DFT results

the aqueous cleavage of the Zn-S bond of Zn(OH)(H2O)2-SH (a cluster model of ZnS) by HCl, 3 further explicit waters, etchant at 1 mol/L, its parts already together, an alternative to the lowest path found, a path on which the metal first binds the new group by PBE0-D3(BJ)/SMD//B3LYP-D4 (remark: this method missed its lab check; the metal has fewer neighbors than in many solids, so may react far more easily than its film; the metal may hold too few waters; ωB97M-V's barriers on metals are below measured ones) → Gibbs free energy barrier at 25 °C (largest rise from the reactants or any preceding minimum) 73.4 kJ mol⁻¹